Simulation summary

- reaction TiCp2* → Ti(Cp)* + (Cp)* on Si-terminated C54-TiSi2(111): harmonic transition-state theory on RPBE//rev-vdW-DF2 (remark: the surface itself rearranges; DFT didn't follow the whole path) log10 of the reverse reaction rate per site in s⁻¹ at unit coverages and 300 °C -2.9
- the gas-phase reaction LaCl3(NMe3) → LaCl3 + NMe3: a collision-limit estimate on r²SCAN-D4//PBE0-D3(BJ) (remark: not checked against measurements) upper-limit estimate of log10(k_∞ / s⁻¹) at T = 200 °C 4.0, upper-limit estimate of log10(k_∞ / s⁻¹) at T = 300 °C 6.6, upper-limit estimate of log10(k_∞ / s⁻¹) at T = 400 °C 8.4
- gas-phase oxidative addition RhCp + SiH2Cl2 → Rh(SiH2Cl)CpCl: PBE0-D3(BJ)//ωB97X-D3(BJ) (remark: the same calculation in ωB97M-V missed its lab check on transition metals' reaction enthalpies) reaction enthalpy ΔH_r (298 K) -166.5 kJ mol⁻¹
- a-Al2O3 (7.2 OH/nm²), reaction O-H* + SiPh(OMe)3 → O-SiPh(OMe)2* + MeOH (SiPh(OMe)3 = trimethoxy(phenyl)silane), cell footprint 2.22 nm², gas pressure set to 10 Pa: transition-state theory on ωB97M-V//r²SCAN+rVV10 (remark: r2SCAN+rVV10 missed its lab check on sticking probabilities; a higher saddle may lie on the way; a lower path may exist; an unconfirmed saddle; one patch of a glass that a learned potential made; the saddle may be that of another motion; the slab has a lower form; with estimated vibrations) Arrhenius activation energy at 250 °C, relative to the adsorbed state 0.40 eV, log10 k_fwd (k_fwd in s⁻¹, adsorbed reactant) at 250 °C 9.2, lg(k_rev/s⁻¹), T = 250 °C 9.3, base-10 logarithm of the reactive sticking coefficient, 250 °C 0.0
- sinoite (Si2N2O), B replacing Si complexed with a missing O atom, charge 0, spin 1/2, about C1 symmetry, nucleus: N with 3 Si at 1.72 to 1.73 Å, 1.73 Å from the atom with the most spin: r²SCAN on HSE06 geometries C_Q(¹⁴N) -2.01 MHz, net unpaired spin inside the atomic Voronoi polyhedron 0.069 electrons
- Cu (No. 225), tensile axis ∥ [110], all other σ_ij = 0: r²SCAN transverse strain ε_⊥ orthogonal to [001] and the load under an applied tensile strain of 10% 2.6 %
- clean TiN(100) surface, reaction [C4H7O]* + Hf(NMe2)4 → NMe2* + [C4H7O]Hf(NMe2)3* (Hf(NMe2)4 = tetrakis(dimethylamido)hafnium) at a full inhibitor layer of butanal (bound by butanal → C4H7O* + ½ H2; 5.6 per nm²), less one molecule per cell,, 1.78 nm² surface unit cell: optB88-vdW//r²SCAN+rVV10 (remark: not checked against measurements) reaction energy with the products still adsorbed, referenced to the separated reactants 0.52 eV
- Si-O scission by HF2⁻ (aqueous, HSQ cluster model SiH3-OSiH3), 3 additional explicit H₂O, etchant at 1 mol L⁻¹, associative reaction path: ωB97M-V/C-PCM//B3LYP-D4 (remark: this method missed its lab check) Gibbs free energy barrier at 25 °C (largest rise from the reactants or any preceding minimum) 64.3 kJ mol⁻¹, lg(k/s⁻¹) per bond from Eyring theory at 25 °C and c(etchant) = 1 mol/L 1.5
- isolated O⁰–Re⁰ atom pair, lowest-lying state found, unrestricted orbitals: scalar-relativistic r²SCAN ⟨S²⟩ at 0.5 Å 0.76, ⟨S²⟩ at 0.6 Å 0.75, ⟨S²⟩ at 0.7 Å 0.75, ⟨S²⟩ at 0.8 Å 0.75, ⟨S²⟩ at 0.9 Å 0.75, ⟨S²⟩ at 1 Å 0.76
- amorphous InGaZnO4, O atom (bonded to 3 In and 1 Ga; 3.67 Å from the defect) at interstitial H (charge -1; as H on metal; nearest metals Ga at 1.6 Å, In at 2.5 Å, In at 2.8 Å, In at 3.1 Å and Ga at 3.2 Å): r²SCAN (remark: not checked against measurements; a learned potential made the glass; usually not the lowest form at this charge; without the cell's charged background, about 0.2 eV higher per unit of positive charge; with the core hole its sign may differ) O 1s binding energy shift without final-state effects, relative to the O average in the defect-free film 0.08 eV, defect-induced initial-state shift in the O 1s binding energy of the same atom 0.02 eV
- α-Ga2O3 (No. 167), Ti replacing Ga: DD-RSH-CAM shortest Ti–O bond length, q = +1 1.87 Å, Δr(Ti) from the lattice site, q = +1 0.01 Å, shortest Ti–O bond length, q = 0 1.94 Å, Δr(Ti) from the lattice site, q = 0 0.04 Å
- gas-phase dissociative ionization e⁻ + AlMe2(NEtMe) → AlMe(NEtMe)⁺ + CH3 + 2 e⁻: ωB97M-V//ωB97X-D3(BJ) (remark: not checked against measurements) reaction threshold energy from thermochemistry at 0 K 9.42 eV